Simulation summary

Crystal; Symmetry; Method; Linear dichroism in N K-edge XAS [Mb]; BSE depth of the lowest-energy N K-edge XAS peak below the CBM [eV]
cadmium cyanamide; R-3m; BSE on r2SCAN; 3.24; 1.0
BaHf4N6; Cmcm; BSE on r2SCAN; 0.56; -2.5
silicon dicarbodiimide; Pn-3m; BSE on r2SCAN; 0.00; 3.6
beta-Si3N4; P63/m; BSE on r2SCAN; 2.14; -0.2